Compound & Space group & Case & Method & Remark & Result \\
\hline
a-HfO$_2$ (6.7 OH/nm²) & - & C atom (in C9H21O3Ti; bonded to 3 H and C; one of 6 alike) of the adsorbed product of the step O-H* + Ti(OiPr)4 → O-Ti(OiPr)3* + iPrOH, surface coverage 0.84 nm⁻² & r²SCAN+rVV10 & one small patch, and a learned potential made the glass; the product may have lower forms & d(C–H) 1.09 Å; C–C bond length 1.52 Å; vertical distance above the highest heavy atom of the adsorbate-free surface 3.3 Å \\
amorphous InGaZnO4 with 6.9 OH per nm² & - & O atom (in a molecule with no bond to the surface; bonded to H and O; donating an H bond to O; one of 2 alike) of intact adsorbed H2O2, coverage 0.86 per nm² & r²SCAN on r²SCAN+rVV10 geometries & one small patch, and a learned potential made the glass; the surface is metastable, as it has a lower form & ground-state QTAIM charge of O -0.73 e; full span of initial-state O 1s XPS shifts within the set of like atoms (highest − lowest) 0.28 eV \\
pristine Si$_{0.5}$Ge$_{0.5}$(100) with buckled dimers in a p(2×2) arrangement & - & surface Si atom (bonded to Si and 2 Ge, and to S of the adsorbate; 0.7 Å below the adsorbate-free surface's top heavy atom) beside intact adsorbed H2S, surface coverage 0.82 nm⁻² & r²SCAN ΔSCF on r²SCAN+rVV10 geometries & its lab check passed, but had no case like this; one random arrangement of the alloy; at best metastable, as a reacted form is lower & Si 2p3/2 BE (vs. E$_{vac}$ of the adsorbate-free surface, one-point calibration to experiment) 104.76 eV; XPS chemical shift of Si 2p3/2 from the substrate component 0.55 eV; Si 2p3/2 initial-state shift vs. the substrate line 0.45 eV; ΔBE_final(Si 2p3/2) vs. substrate peak 0.10 eV \\
TaN & P-62m & I migration by the interstitial mechanism, at rest I takes a site of N and pushes that atom out & RPBE on rescaled r²SCAN geometries & not checked against measurements; the small cell strains the interstitial, raising its energy; the small cell strains the saddle, raising its energy; a lower path may have been missed & activation energy for migration along [001] neglecting zero-point energy 3.69 eV; migration energy E$_m$ along [001] including r2SCAN ZPE 3.68 eV \\
α-cristobalite SiO2(101) with 4.9 single silanols per nm² & - & band of the antisymmetric C-H stretch of CH3 bonded to Hf (2 modes per cell) at the reacting site after the step O-H* + Hf(MeCp)2Me(OMe) → O-Hf(MeCp)Me(OMe)* + MeCpH, 1.6 nm² cell & PBEsol & such values missed their lab check in r2SCAN+rVV10; the product may have lower forms & ω$_{harm}$ (intensity-weighted mean) 3008 1/cm \\
amorphous gallium zinc oxide with an atomic Ga:Zn ratio of 1:5 & - & H atom (neighbours Zn at 1.63 Å (which has 3 O), Zn at 1.87 Å (3 O); nearest O at 2.49 and 2.70 Å) at an O vacancy holding one H (charge -1; as H on metal; the missing O was bonded to 1 Ga and 2 Zn; nearest metals Ga at 1.5 Å, Zn at 1.5 Å, Zn at 1.9 Å, Zn at 3.1 Å and Zn at 3.2 Å) & r2SCAN & such values missed their lab check, which had only other elements; a learned potential made the glass; it may ionize in a larger cell; metals trap two of the electrons, and in HSE06 such forms are almost never as stable as charge +1 & ²H C_Q 0.046 MHz; asymmetry parameter of the nuclear quadrupole interaction 0.53 \\
bare Pt(111) & - & ordered monolayer of the carboxylic acid C12H24O2 (R-COOH → RCOO* + ½ H2, R = undecyl), 4.28 molecules per nm², 2 per cell & rev-vdW-DF2 & this kind of calculation missed its lab check; such tilts were far too large & mean chain tilt from the substrate normal 42.5 deg \\
(0001) hexagonal zinc sulfide surface & No. 186 & wurtzite-type slab 18.8 Å thick, stepped surface with cell edges of 7.62 and 7.62 Å enclosing 60°, for the sulfur atom 0.73 Å deeper than the top atom of one face & r2SCAN & may depend on the slab's thickness & Bader effective charge Q -0.89 e; d$_{min}$(S-Zn) 2.265 Å \\
Ru(dmpd)2 adsorbed on Ru(10-15) precovered with 5.9 O per nm² & - & 1.69 nm² cell, dmpd: 2,4-dimethylpentadienyl & optB88-vdW//rev-vdW-DF2 & the same calculation in rev-vdW-DF2 missed its lab check on clean surfaces; the layer rearranges into a higher form than its reference, and a lower one may exist; the search may have missed a lower arrangement of the layer & surface binding energy of the adsorbate, E$_b$ (negative if bound) -2.72 eV \\
cubic SiC (3C, F-43m) with 3.12% of the silicon atoms replaced by sulfur (1.5×10²¹ cm⁻³) & - & ordered neutral dopants, r2SCAN lattice parameters of the pristine host, site symmetry 3m, spin-orbit coupling neglected & r2SCAN & not checked against measurements & conduction electron group velocity as a fraction of the undoped band's at the filling level for one electron per dopant atom, corrected for folding by the dopant superlattice 0.83; unfolded CB spectral weight at E$_F$ assuming 1 e⁻ per dopant 60 %; S character of the CB (at E$_F$ for 1 e⁻ per dopant) 12 %; projection of the pristine host conduction band onto the atom the dopant replaces, at the Fermi energy assuming one electron per dopant 2.3 % \\
amorphous In-Zn oxide (In:Zn = 1:1) & - & Zn atom (bonded to 4 O; 3.74 Å from the defect) at an O vacancy holding one H (charge -1; as H on metal; the missing O was bonded to 1 In and 2 Zn; nearest metals Zn at 1.7 Å, Zn at 1.9 Å, In at 2.1 Å, Zn at 3.3 Å and Zn at 3.5 Å) & LAK on r²SCAN geometries & such values missed their lab check; a learned potential made the glass; it may ionize in a larger cell; metals trap two of the electrons, and in HSE06 such forms are almost never as stable as charge +1 & ⁶⁷Zn NQCC (C_Q) 26.6 MHz \\
germanium (100)-(2×1) whose dimers each hold one SH and one hydrogen, with all SH on the same side of the row & - & etch step (*Ge)2(*GeH)Ge(SH) + H2O(g) + H2O(g) → (*Ge)(*GeH)Ge(OH)(SH) + *GeH + H2O(g) (H2O breaking the Ge-Ge back bond, with a second H2O as the proton's relay), the site Ge atom begins bonded to S at 2.26 Å and to Ge at 2.45, 2.46, 2.50 Å, 1.28 nm² lateral cell & r²SCAN+rVV10 & - & lower limit of the imaginary vibrational frequency at the transition state 917 1/cm \\
bare, unpassivated NiSi(010) (space group No. 62, Pnma setting, b shortest) & - & Ta atom (bonded to 5 F, and to Ni of the surface) of intact adsorbed TaF5, surface coverage 0.89 nm⁻² & PBEsol ΔSCF on r²SCAN+rVV10 geometries & not checked against measurements; the thin slab distorts; the surface is metastable, as it has a lower form; partly dissociated, with a bond stretched by over 18%; at best metastable, as a reacted form is lower; less sure for a transition metal in a compound & Ta 4f7/2 BE shift from Ta with 5 bonded F neighbors in TaF$_5$ vapor (WF of the adsorbate-free surface added) -4.66 eV \\
Rh(111) (clean surface) & - & reacted SiH3(NEt2) (split into C4H10NSi (on Rh) and 3 × H (on Rh)), surface coverage 1.01 nm⁻² & r²SCAN on r²SCAN+rVV10 geometries & other products may be lower & adsorbate-modified work function 4.17 eV \\
non-crystalline ZrSiO$_4$ & - & one triplet O2 molecule, at one cell's bottleneck, in a ring of 2 Zr, 3 Si and 5 O atoms, centred 1.89 Å from the nearest atom of the undisturbed glass, closest contact O to O 2.21 Å, at the transition state & r²SCAN+rVV10 & a learned potential made the glass; the search can miss sites where the gas takes an electron or reacts & highest harmonic frequency of the guest (host atoms fixed) 1410 1/cm; 2nd highest harmonic frequency from the guest-only partial Hessian 360 1/cm; harmonic vibrational frequency of the guest's 3rd highest mode with the glass atoms frozen 270 1/cm; 4th highest harmonic normal-mode frequency of the gas species with the glass network fixed 240 1/cm; 5th highest harmonic normal-mode frequency of the gas species with the glass network fixed 200 1/cm \\
bixbyite In2O3 & Ia-3 & Mg on In's site next to Ti on In's site, charge +1, spin 1/2, on the In site with 6 O at a mean 2.18 Å and the In site with 6 O at a mean 2.19 Å, about C1 symmetry, nucleus: In with 6 O at 2.12 to 2.36 Å, 2.36 Å from the atom with the most spin & HSE06 & a lower, rearranged state exists & C$_Q$(¹¹⁵In) 248 MHz; nuclear quadrupole coupling asymmetry η 0.41; Voronoi spin population of the atom -0.004 electrons; s-projected spin magnetization within the atom's PAW sphere -0.001 electrons; N$_p$↑ − N$_p$↓ in the atom's PAW sphere -0.003 electrons \\
rock-salt PbSe & Fm-3m & interstitial Mo & DD-RSH-CAM & a lower state may be missing; this method missed its lab check on levels & zero-phonon line for hole capture in charge state +2 0.33 eV; lattice relaxation energy for hole capture by the +2 charge state 0.30 eV; average phonon energy ⟨ħω⟩ for hole trapping at a defect of charge +2 11 meV; lower-bound Huang-Rhys factor for capture of a hole by the defect with charge +2 27.1; classical barrier ΔE$_b$ for non-radiative hole capture in the +2 charge state 0.00 eV \\
silicon-rich hydrogenated amorphous silicon nitride (SiN:H) with 13% H (modelled as Si52N56H16) & - & reaction Si-H + NH3 → Si-NH2 + H2 of one molecule with one Si-H bond, at one 1.48 Å bond picked for a low transition state, with the attacked Si bonded to 1 H and 3 N, and the leaving H to 1 Si & r²SCAN+rVV10 & the glass is a bond-switching model; other bonds change too; rough, as the saddle's unstable mode wasn't resolved; a higher saddle may lie on the way & ZPE correction to the barrier measured from the separated reactants (free gas and empty glass) 0.01 eV \\
bare AlN(10$\bar{1}$0) surface & - & reaction H2 → H* + H* (dissociative adsorption), A = 0.93 nm² per surface cell & r²SCAN+rVV10 & this method missed its lab check on barriers & surface reaction barrier from the adsorbed reactant, E$_{act}$ 0.02 eV; E$_{TS}$ relative to separated reactants -0.26 eV; activation energy of the reverse reaction 1.11 eV \\
4H-silicon carbide & - & vanadium at the Si position neighboring a H interstitial defect, at the h site of Si, total magnetic moment 2 μ_B for q = 0 and 1 μ_B for q = -1, metastable configuration for q = 0 & HSE06 & a lower electronic state was found; such values missed their lab check & ΔE$_{rel}$ at q = 0, initial geometry q = -1 1.69 eV; ΔE$_{rel}$ at q = -1, initial geometry q = 0 1.45 eV \\
magnesium oxide & - & Ga at the Mg position, charge 0, spin 1/2, about Oh symmetry, nucleus: Mg with 6 O at 2.10 to 2.11 Å, 2.99 Å from the atom with the most spin, mean of 12 alike & r²SCAN on HSE06 geometries & this charge is never the stable one & ²⁵Mg nuclear quadrupole coupling constant 1.04 MHz; Voronoi spin population of the atom 0.001 electrons \\
Mo(110) (clean surface) & - & surface Mo atom (bonded to H and 10 Mo, and to C of the adsorbate; 0.1 Å above the adsorbate-free surface's top heavy atom) beside intact adsorbed AlHMe2, surface coverage 0.89 nm⁻² & RPBE ΔSCF on r²SCAN+rVV10 geometries & its lab check passed, but had no case like this; partly dissociated, with a bond stretched by over 18%; at best metastable, as a reacted form is lower & E$_B$(Mo 3d5/2) (E$_F$ = 0, calibrated to one experimental line) 227.76 eV; XPS chemical shift of Mo 3d5/2 from the substrate component -0.14 eV \\
Cu6Sn5 & C2/c & η′-phase structure, axes b < c < a, β = 98°, in shear on (110) along [-110], other stresses relaxed & RPBE & the same calculation in r2SCAN missed its lab check; earlier instabilities weren't tested & τ$_{ideal}$ (true shear stress, first peak) 4.57 GPa \\
zinc oxide & - & Cu at the Zn position neighboring N at the O position, charge +3, spin 1/2, about Cs symmetry, nucleus: Zn with 3 O at 1.91 Å, 3.16 Å from the atom with the most spin, mean of 2 alike & DD-PBE0 on HSE06 geometries & may be spin-contaminated; the isotropic part lacks core polarization & isotropic hyperfine coupling constant of ⁶⁷Zn 3.85 MHz; axial hyperfine parameter b(⁶⁷Zn) (where A∥ = a + 2b) 1.47 MHz \\